Computed values

r2SCAN ΔSCF on r2SCAN+rVV10 geometries run on uncovered (111) face of copper, Cl atom (bonded to Zn, and to Cu of the surface; one of 2 alike) of intact adsorbed ZnCl2, coverage = 1.14/nm2 (remark: its lab check passed, but had no case like this; at best metastable, as a reacted form is lower) finished: core-level Cl 2p3/2 binding energy (from the Fermi level, calibrated to one measured line) = 197.97 eV
r2SCAN+rVV10 run on Cu single atom on defective free-standing 1H-WS2 monolayer with one missing W atom, adsorption site, 80-atom periodic sheet finished: highest filled level relative to the vacuum (on the atom's side) = -5.44 eV, lowest empty level relative to the vacuum (on the atom's side) = -5.05 eV
PBE0-D3(BJ)//ωB97X-D3(BJ) run on electron-impact cracking of AlClBr2 gas to AlBr2⁺ + Cl + 2e⁻ (remark: not checked against measurements) finished: thermochemical threshold energy at 0 K = 12.40 eV
LDA on r2SCAN+rVV10 geometries run on Hf in place of Zr at the 180° domain wall on (100) in polar orthorhombic (Pca21) Hf0.5Zr0.5O2, with the tetragonal pattern kept and the polar layers in register, cations ordered in planes that alternate along c, charge 0, defect at (0.5, 0, 0.5) of the non-polar parent's cell, one defect per 51 Å² of wall (remark: not checked against measurements; the fixed cell favours places midway through a step) finished: binding energy to the wall (positive if they attract) = 0.003 eV
r²SCAN run on a-InZnO (In:Zn = 1:5), In atom (bonded to 5 O; 3.96 Å from the defect) at interstitial H (charge +1; as a hydroxyl; nearest metals Zn at 2.4 Å, Zn at 2.5 Å, Zn at 2.5 Å, Zn at 2.6 Å and Zn at 2.7 Å) (remark: such values missed their lab check, which had only other elements; a learned potential made the glass; includes a lasting rearrangement of the glass) finished: quadrupole coupling C_Q of ¹¹⁵In = -239 MHz, field-gradient asymmetry η = 0.53
LAK with a full core hole on r2SCAN geometries run on amorphous 4:1:1 indium-gallium-zinc oxide, O atom (of a hydroxyl; neighbours In at 2.20 Å (which has 6 O), Zn at 2.23 Å (4 O), In at 2.33 Å (6 O); H at 0.974 Å; 0.97 Å from the defect) at interstitial H (charge +1; as a hydroxyl; nearest metals In at 2.6 Å, Zn at 2.6 Å, In at 2.7 Å, In at 2.8 Å and Ga at 3.2 Å) (remark: such values missed their lab check; a learned potential made the glass) finished: shift of the onset of the O K-edge absorption (relative to the same atom without the defect) = 2.07 eV, shift of the centroid of the O K-edge absorption (relative to the same atom without the defect) = 0.82 eV
HSE06-D3//r2SCAN+rVV10 run on SiH2(NHtBu)2 adsorbed on bare Ge(100), with buckled dimers (p(2×2)), molecular adsorption, coverage 0.39 nm⁻² (remark: the same calculation in r2SCAN+rVV10 missed its lab check) finished: adsorption energy (negative if bound) = -1.58 eV
DD-r2SCAN run on diamond cubic elemental silicon, Va_Si-H_i, total spin moment of 1 μB in the 0 charge state and 2 μB in the -1 charge state (remark: the spin is unsure) finished: mass-weighted displacement ΔQ between the charge states (0/-1) = 3.45 amu^½ Å, largest displacement of an atom between the charge states (0/-1) = 0.27 Å